[DFT (r2SCAN)] Cu in Fm-3m, Al-Cl complex formed by replacing two Cu atoms with one Al and one Cl, supercell size: 108 sites (remark: this method missed its lab check on indium's pairs in Cu and Ag): binding energy (most stable structure identified, positive for attraction and negative for repulsion) = 0.009 eV
[rev-vdW-DF2 on r2SCAN+rVV10 geometries] one Li atom on free-standing monolayer 1H-MoSe2 with one Se vacancy in the upper face (remark: the same calculation in r2SCAN+rVV10 missed its lab check): binding energy at the most stable site, relative to the free atom (positive = bound) = 2.40 eV, lowest-energy-site energy with respect to an adatom on the pristine monolayer = -1.00 eV
[RPBE on r2SCAN+rVV10 geometries] single Pd adatom on freestanding single-layer h-BN with an B-centred tetravacancy (central B and its three neighbours removed) (remark: the same calculation in r2SCAN+rVV10 missed its lab check): binding energy at the most stable site, relative to the free atom (positive = bound) = 2.91 eV, lowest-energy-site energy with respect to an adatom on the pristine monolayer = -2.43 eV
[rev-vdW-DF2 on r2SCAN+rVV10 geometries] one Bi adatom on unsupported graphene with a hexagonal hexavacancy, one whole carbon ring taken out (remark: the same calculation in r2SCAN+rVV10 missed its lab check): binding energy at the most stable site, relative to the free atom (positive = bound) = 6.19 eV, lowest-energy-site energy with respect to an adatom on the pristine monolayer = -6.01 eV
[rev-vdW-DF2 on r2SCAN+rVV10 geometries] one Ca atom on free-standing monolayer h-BN with a 21.8° tilt boundary of pentagons and heptagons, with N-N bonds (remark: the same calculation in r2SCAN+rVV10 missed its lab check): binding energy at the most stable site, relative to the free atom (positive = bound) = 2.07 eV, ETS − E_free atom for penetration through the sheet = 2.00 eV, lowest-energy-site energy with respect to an adatom on the pristine monolayer = -1.87 eV, energy at the through-sheet saddle point with respect to an adatom on the defect-free sheet = 2.21 eV
[r2SCAN+rVV10] one Ti atom on free-standing monolayer 1T-PtS2 with two S vacancies, one in each face and as close as they can be (remark: this method missed its lab check; the empty opening is metastable; a lower state that displaces an atom of the sheet isn't counted): binding energy at the most stable site, relative to the free atom (positive = bound) = 6.16 eV, formation energy at the most stable site, referenced to bulk Ti = -1.28 eV
[HSE06+rVV10 on r2SCAN+rVV10 geometries] one Sc atom on free-standing monolayer h-BN with a four-atom hole (one N and its three neighbours) (remark: the same calculation in r2SCAN+rVV10 missed its lab check): binding energy at the most stable site, relative to the free atom (positive = bound) = 11.57 eV, ETS − E_free atom for penetration through the sheet = -11.58 eV, lowest-energy-site energy with respect to an adatom on the pristine monolayer = -11.29 eV, energy at the through-sheet saddle point with respect to an adatom on the defect-free sheet = -11.30 eV
[HSE06+rVV10 on r2SCAN+rVV10 geometries] one Re atom on a perfect, vacancy-free 1T-TiS2 ML sheet (freestanding) (remark: the same calculation in r2SCAN+rVV10 missed its lab check; a second code binds it more weakly): binding energy at the most stable site, relative to the free atom (positive = bound) = 5.30 eV, ETS − E_free atom for penetration through the sheet = -3.68 eV
[RPBE on r2SCAN+rVV10 geometries] one Fe atom on a perfect, vacancy-free 1T-HfS2 ML sheet (freestanding) (remark: the same calculation in r2SCAN+rVV10 missed its lab check): binding energy at the most stable site, relative to the free atom (positive = bound) = 3.21 eV
[HSE06+rVV10 on r2SCAN+rVV10 geometries] Zn adatom on freestanding N-doped divacancy graphene with 4 N atoms substituted at the vacancy edge (remark: the same calculation in r2SCAN+rVV10 missed its lab check): binding energy at the most stable site, relative to the free atom (positive = bound) = 4.07 eV, lowest-energy-site energy with respect to an adatom on the pristine monolayer = -3.92 eV
[r2SCAN+rVV10] lone tin atom on a free-standing one-layer 1T-SnS2 membrane with one missing S atom in the top face (remark: this method missed its lab check; a site away from the opening is lower): binding energy at the most stable site, relative to the free atom (positive = bound) = 3.43 eV, formation energy at the most stable site, referenced to bulk Sn = -0.04 eV, lowest-energy-site energy with respect to an adatom on the pristine monolayer = -1.08 eV
[rev-vdW-DF2 on r2SCAN+rVV10 geometries] one Ta atom on a perfect InSe monolayer without a substrate (remark: the same calculation in r2SCAN+rVV10 missed its lab check; the atom pulls one of the sheet's from its place; a lower state that displaces an atom of the sheet isn't counted): binding energy at the most stable site, relative to the free atom (positive = bound) = 4.87 eV
[rev-vdW-DF2 on r2SCAN+rVV10 geometries] one Mo atom on free-standing pristine monolayer h-BN (remark: the same calculation in r2SCAN+rVV10 missed its lab check): binding energy at the most stable site, relative to the free atom (positive = bound) = 0.26 eV, ETS − E_free atom for penetration through the sheet = 4.38 eV
[DFT (r2SCAN)] Al in Fm-3m, substitutional-interstitial Mo-H pair (Mo on the Al site), separated by 4.35 Å, 1 host atom adjacent to both, 4 Al around H, 108-site supercell (remark: not checked against measurements; may not be converged with the k-mesh): binding energy of the complex (positive if association is favoured) = -0.022 eV
[r2SCAN+rVV10] Cr adatom on suspended graphene with a V4 vacancy (a C atom plus its three nearest neighbours) (remark: this method missed its lab check): binding energy at the most stable site, relative to the free atom (positive = bound) = 3.41 eV, formation energy at the most stable site, referenced to bulk Cr = 0.34 eV, lowest-energy-site energy with respect to an adatom on the pristine monolayer = -2.99 eV
[rev-vdW-DF2 on r2SCAN+rVV10 geometries] one Sb atom on free-standing monolayer 1H-MoS2 with a vacancy of one Mo and three of its S neighbours (cut from the upper face) (remark: the same calculation in r2SCAN+rVV10 missed its lab check): binding energy at the most stable site, relative to the free atom (positive = bound) = 2.79 eV, ETS − E_free atom for penetration through the sheet = -1.65 eV, lowest-energy-site energy with respect to an adatom on the pristine monolayer = -2.30 eV, energy at the through-sheet saddle point with respect to an adatom on the defect-free sheet = -1.16 eV
[RPBE on r2SCAN+rVV10 geometries] single Pb atom on a freestanding hexagonal-phase SiO2 bilayer, pristine (remark: the same calculation in r2SCAN+rVV10 missed its lab check): binding energy at the most stable site, relative to the free atom (positive = bound) = -0.07 eV, ETS − E_free atom for penetration through the sheet = 2.78 eV
[HSE06+rVV10 on r2SCAN+rVV10 geometries] one Cd atom on a perfect, vacancy-free 1T-ZrS2 ML sheet (freestanding) (remark: the same calculation in r2SCAN+rVV10 missed its lab check; may not be converged): binding energy at the most stable site, relative to the free atom (positive = bound) = 0.22 eV, ETS − E_free atom for penetration through the sheet = 3.81 eV
[rev-vdW-DF2 on r2SCAN+rVV10 geometries] one Ca atom on free-standing nanoporous graphene with a H-terminated one-ring pore (6 C atoms removed, 6 rim atoms each bonded to one H) (remark: the same calculation in r2SCAN+rVV10 missed its lab check): binding energy at the most stable site, relative to the free atom (positive = bound) = 1.06 eV, ETS − E_free atom for penetration through the sheet = 0.46 eV, lowest-energy-site energy with respect to an adatom on the pristine monolayer = -0.14 eV, energy at the through-sheet saddle point with respect to an adatom on the defect-free sheet = 1.37 eV
[HSE06+rVV10 on r2SCAN+rVV10 geometries] one Pt atom on suspended single-layer 1H-MoS2 with two adjacent S2 double vacancies, each an empty column (remark: the same calculation in r2SCAN+rVV10 missed its lab check): binding energy at the most stable site, relative to the free atom (positive = bound) = 5.51 eV, ETS − E_free atom for penetration through the sheet = -4.11 eV, lowest-energy-site energy with respect to an adatom on the pristine monolayer = -2.63 eV, energy at the through-sheet saddle point with respect to an adatom on the defect-free sheet = -1.22 eV
[RPBE on r2SCAN+rVV10 geometries] one Fe atom on free-standing monolayer 1H-MoS2 with a 21.8° tilt boundary of pentagons and heptagons, with Mo-Mo bonds (remark: the same calculation in r2SCAN+rVV10 missed its lab check): binding energy at the most stable site, relative to the free atom (positive = bound) = 3.71 eV, ETS − E_free atom for penetration through the sheet = -2.80 eV, lowest-energy-site energy with respect to an adatom on the pristine monolayer = -2.14 eV, energy at the through-sheet saddle point with respect to an adatom on the defect-free sheet = -1.23 eV
[PBEsol on rescaled r2SCAN geometries] Rh in Fm-3m, interstitial O-O pair, supercell size: 108 sites (remark: not checked against measurements; the interaction reaches far, so further shells and periodic images may matter): binding energy (most stable structure identified, positive for attraction and negative for repulsion) = 0.294 eV
[HSE06+rVV10 on r2SCAN+rVV10 geometries] one Ti atom on free-standing monolayer 1H-WS2 with one W vacancy (remark: the same calculation in r2SCAN+rVV10 missed its lab check): binding energy at the most stable site, relative to the free atom (positive = bound) = 12.48 eV, lowest-energy-site energy with respect to an adatom on the pristine monolayer = -10.83 eV
[HSE06+rVV10 on r2SCAN+rVV10 geometries] V/1H-MoS2 monolayer with one upper-face S monovacancy (one V atom, no substrate) (remark: the same calculation in r2SCAN+rVV10 missed its lab check): binding energy at the most stable site, relative to the free atom (positive = bound) = 4.08 eV, ETS − E_free atom for penetration through the sheet = -0.37 eV, lowest-energy-site energy with respect to an adatom on the pristine monolayer = -2.07 eV, energy at the through-sheet saddle point with respect to an adatom on the defect-free sheet = 1.64 eV